Simulation summary

When monoclinic SnGe3O8 (space group C2/m) (under uniaxial strain of +1% in the [100] direction) is calculated with DFT (r2SCAN), the atomic volume is 10.0 Å^3/atom. We ran DFT (PBEsol) on hexagonal YTa7O19 (space group P-6c2) and found that its atomic volume is 12.2 Å^3/atom. We ran DFT-LDA on cubic Mg3Cu3P4 (space group P-43m) and found that its atomic volume is 17.0 Å^3/atom. When orthorhombic Sc3HfCo4 (space group Pmmm) (collinear AFM, moments changing sign from one (010) plane to the next) is calculated with DFT (PBEsol), the atomic volume is 14.6 Å^3/atom. When Ag3AsO3 (space group R3c) (-0.75% biaxial strain in the (0001) plane) is calculated with DFT (r2SCAN), the atomic volume is 14.1 Å^3/atom. We ran hybrid DFT (HSE06) on cubic Ba2CoNbO6 (space group Fm-3m) and found that its atomic volume is 12.4 Å^3/atom. We ran DFT (r2SCAN) on trigonal ScTiPbN (space group P-3m1) (P-3m1 ordering, 17% unlike pairs) and found that its atomic volume is 16.2 Å^3/atom. When trigonal AgNi8CuSn2 (space group P3m1) is calculated with DFT (PBEsol), the atomic volume is 12.4 Å^3/atom.